DFT results

According to r²SCAN+rVV10, a surface Mo atom (bonded to 10 Mo, and to O and C of the adsorbate; level with the adsorbate-free surface's top heavy atom; one of 3 alike) beside intact adsorbed tricarbonyl(2,3-dimethylbutadiene)ruthenium on bare Mo(110) (coverage 0.89 per nm²) (remark: at best metastable, as a reacted form is lower) has a shortest Mo–Mo bond length of 2.65 angstrom, a maximum Mo–Mo bond length of 3.21 angstrom, a surface–adsorbate Mo–O bond length of 2.16 angstrom and a surface–adsorbate Mo–C bond length of 2.21 angstrom.